[DFT (PBEsol)] Sc2HfO5 (Cmc2_1): calculated smallest direct gap = 4.672 eV
[DFT-LDA] Pb2AlNbO6 (P4/mmm), +0.5% biaxial strain in the (001) plane: calculated smallest direct gap = 0.692 eV